Formula, Symmetry, measured, Theory, Enthalpy of formation [eV/atom]
KLiTcBr₆, #163, -, r²SCAN+rVV10, -1.14
Co6Al19, C2/m, -, r2SCAN, -0.34
Y₆BTe₅, #12, -, r²SCAN+rVV10, -1.45
AgAuO₂, #53, -, r2SCAN, -0.21
Mn₃Fe₂Ti(PO₄)₆, #1, -, r²SCAN+U, -2.35
Mg₂Rh₅BeB₂, #127, -, r2SCAN, -0.64
C26H36Br2N4O6, P-1, -, r²SCAN+rVV10, -0.28
Sr₂PtAmO₆, #14, -, r2SCAN, -2.41
Ca2Cu(PO4)2, P-1, -, r²SCAN+U, -2.76
La3Pd3Al8, C2/m, -, r2SCAN, -0.68
CsMgMoCl₆, #149, -, r²SCAN+U+rVV10, -1.83
C₁₈H₁₀Cr₂O₆, #14, -, r²SCAN+rVV10, -0.28
Cs2PaI2Br4, C2/m, -, r²SCAN+rVV10, -1.80
Cu8Au4In, Pmm2, -, r2SCAN, 0.01
Ba₂MgAg₃Zn₄, #115, -, r2SCAN, -0.17
MgFe₂NbO₆, #1, -, r²SCAN+U, -2.40
tetragonal dimolybdenum boride, #140, formation enthalpy = -25.5 kcal/mol (298 K), r2SCAN, -0.33
Pd₇ZnSb₂, #139, -, r2SCAN, -0.40
Ba2CePoO6, R-3, -, r2SCAN, -2.70
SrGe3Se4, Pm, -, r²SCAN+rVV10, -0.72
MnGe(SO₄)₃, #161, -, r²SCAN+U, -1.62
Hf8FeZn2, C2/m, -, r2SCAN, -0.07
MgScInBr6, P312, -, r²SCAN+rVV10, -1.57
BiNi₂Se₃, #164, -, r2SCAN, -0.30
Ta₃TeI₄Cl₃, #156, -, r²SCAN+rVV10, -0.93
V₆RhAu, #200, -, r2SCAN, -0.22
Ni3PtSi4, Pmm2, -, r2SCAN, -0.43
SrRu₂B₂, #139, -, r2SCAN, -0.41
SrEuW₄O₁₂, #25, -, r²SCAN+U, -2.47
Ca₄Mg₃Al, #123, -, r2SCAN, -0.11
C₆H₇N₃, #14, -, r²SCAN+rVV10, 0.06
RbAc₂PaS₆, #146, -, r²SCAN+rVV10, -2.10